First-principles data

We ran r2SCAN on Yb$_3$Mg$_3$Al$_2$Sn in P-62m and found that its G is 29 GPa and its E is 71 GPa.

We ran PBE on LaAlSi in I4$_1$md and found that its G is 56 GPa and its E is 136 GPa.